Calculated properties

## monoclinic K₂Cu₄Sc₄S₉ (space group #12)
r2SCAN shifted to the HSE06 gap results
long-wavelength refractive index: 2.65
optical dielectric constant: 7.01
n at 589 nm: 2.97
long-wavelength birefringence: 0.137
optical anisotropy Δn (589 nm): 0.197
threshold energy for direct absorption of 1 per micrometer: 2.15 eV

## rhombohedral Sr₂CaPd₂Pt₇ (space group #166)
r²SCAN results
N_4d(EF) of Sr in states/(eV·Sr atom): 0.12
N_3d(EF) of Ca in states/(eV·Ca atom): 0.11
N_4d(EF) of Pd in states/(eV·Pd atom): 0.54
N_5d(EF) of Pt in states/(eV·Pt atom): 0.62

## monoclinic Y₆AlTe₅ (space group #12)
r2SCAN+rVV10 results
450 nm reflectance: 25 %
550 nm reflectance: 33 %
633 nm reflectance: 32 %
650 nm reflectance: 32 %

## monoclinic Li₂Mn₃SbO₈ (space group #12)
r2SCAN+U results
electron effective mass me* at 19° from a: 0.83 mₑ
conduction-band effective mass along b: 1.5 mₑ
electron effective mass me* at 19° from the (001) normal: 1.9 mₑ

## monoclinic Tl₃YbSe₃ (space group #11)
r2SCAN+rVV10 results
occupation n_4p per Se atom: 4.5
occupied Se 4p band centre relative to EF: -1.82 eV

## Na2Rh2US6 (space group C2/m)
r²SCAN results
cell volume per atom: 21 Å3/atom

## CuAu6Ga (space group I4/mmm)
r²SCAN results
Au–Ga nearest-neighbor distance: 2.71 Å
Cu–Au nearest-neighbor distance: 2.71 Å
dNN(Au–Au): 2.91 Å

## trigonal BaZn₂F₆ (space group #162)
r²SCAN results
occupation n_5p per Ba atom: 6.0
centroid of the occupied Ba 5p PDOS (E_VBM = 0): -9.34 eV
occupation n_3d per Zn atom: 10
centroid of the occupied Zn 3d PDOS (E_VBM = 0): -2.68 eV
occupation n_2p per F atom: 5.8
centroid of the occupied F 2p PDOS (E_VBM = 0): -2.37 eV

## hexagonal ordered Ta₀.₅Nb₀.₅S₂ (space group #187)
HSE06 results
magnitude of the largest Nb magnetic moment within atomic spheres: 0.53 Bohr magnetons
magnitude of the largest Ta magnetic moment within atomic spheres: 0.37 Bohr magnetons

## orthorhombic NaScSiO₄ (space group #62)
r2SCAN shifted to the HSE06 gap results
threshold energy for direct absorption of 1 per micrometer: 6.56 eV
calculated onset–gap separation (E_onset − E_gap): 0.20 eV
threshold energy for direct absorption of 10 per micrometer: 7.11 eV
absorption coefficient at 589 nm from direct transitions: 0.00 per μm
ideal solar conversion efficiency of a 0.5 micron thick PV cell without phonon-assisted absorption: 0.0 %

## Ba2InAlSe5 (space group Cmc21)
r2SCAN+rVV10 results
bulk modulus divided by modulus of rigidity: 2.43
longitudinal acoustic velocity: 3.51 km/s
shear-wave speed cs: 1.81 km/s
average sound speed v_avg: 2.03 km/s
Debye temperature: 198 K
amorphous limit of the lattice thermal conductivity: 0.43 W/m·K

## Mg16Al12P (space group R3m)
r²SCAN results
resistivity–mean free path product along the worst axis: 27.4 ×10⁻¹⁶ Ω m²

## rhombohedral Fe₃Ni (space group #166)
r²SCAN results
net spin moment: 2.3 μB/atom

## trigonal Rb₃AgCo₂Cl₈ (space group #164)
r2SCAN+U+rVV10 results
mean Co spin moment together with the spin it induces in its surroundings: 3 Bohr magnetons

## cubic ZnSi₂₃ (space group #223)
HSE06 results
calculated bandgap: 1.1 eV

## Cs2CuPuI6 (space group C2/m)
r2SCAN+U results
distance to the convex hull: 24 meV per atom
ρ_calc: 4.94 g/cm³

## tetragonal InHfRuO₆ (space group #102)
r²SCAN results
distance to the convex hull: 42 meV per atom
crystal binding energy relative to isolated atoms: 5.71 eV per atom
ρ_calc: 7.50 g/cm³
ΔEf with SOC: -2.139 eV per atom

## triclinic MgSc₂VO₆ (space group #1)
r2SCAN+U results
occupation n_3d per Sc atom: 1.2
centroid of the occupied Sc 3d PDOS (E_VBM = 0): -3.96 eV
occupation n_3d per V atom: 2.9
centroid of the occupied V 3d PDOS (E_VBM = 0): -3.58 eV
occupation n_2p per O atom: 5.0
centroid of the occupied O 2p PDOS (E_VBM = 0): -3.46 eV

## monoclinic BiScS₃ (space group #11)
r2SCAN+rVV10 results
distance to the convex hull: 50 meV per atom
crystal binding energy relative to isolated atoms: 4.48 eV per atom
ρ_calc: 4.63 g/cm³
ΔEf with SOC: -1.221 eV per atom

## trigonal Sc₃P₂S (space group #164)
r²SCAN results
formation energy: -1.9 eV per atom

## trigonal Fe₂Ga₂S₅ (space group #164)
HSE06 results
calculated bandgap: 1.9 eV

## Ca3AlSb3 (space group Pnma)
r2SCAN + spin-orbit coupling results
valence-band spin-splitting energy: 0.00 meV
spin-splitting parameter α of the valence band: 0.00 eV Å
spin splitting of the conduction band: 0.00 meV
CB spin-splitting coefficient α: 0.00 eV Å

## monoclinic ordered CdSiAs₀.₅P₁.₅ (space group #5)
r²SCAN results
second-order elastic constant C46: 1.2 GPa

## hexagonal SrCu₆Si₄ (space group #187)
r²SCAN results
plasma frequency ωp: 4.85 eV
root-mean-square Fermi velocity: 6.58 ×10⁵ m/s
ρ0 × λ: 14.6 ×10⁻¹⁶ Ω m²
smallest intraband plasma frequency: 4.38 eV
plasma frequency along the direction where it is highest: 5.67 eV
resistivity × MFP along the best axis: 11.6 ×10⁻¹⁶ Ω m²

## NaLiHgBr4 (space group Imma)
HSE06 results
calculated bandgap: 2.9 eV

## Y3Au4Sn4 (space group Immm)
r²SCAN results
electronic density of states N(EF) with SO coupling: 0.19 per eV per atom

## monoclinic CoAl₂Br₈ (space group #12)
r2SCAN+U+rVV10 results
calculated direct band gap: 2.74 eV

## tetragonal Cs₄GaCl₅ (space group #79)
HSE06 results
calculated bandgap: 4.8 eV

## BaOsO4Br (space group C2/m)
r2SCAN+rVV10 results
abs(m_spin) on Os (SOC): 0.28 Bohr magnetons

## hexagonal Ce₃Al (space group #194)
r²SCAN results
calculated bandgap: 0.0 eV
lab value: band gap 0 eV (α, Ni3Sn type, a metal, no gap)

## orthorhombic ordered Rb₀.₅Li₀.₅CuCl₂ (space group #23)
r2SCAN+rVV10 results
distance to the convex hull: 41 meV per atom
crystal binding energy relative to isolated atoms: 3.39 eV per atom
ρ_calc: 3.10 g/cm³

## tetragonal Pt₃Si (space group #127)
r²SCAN results
cell volume per atom: 15 Å3/atom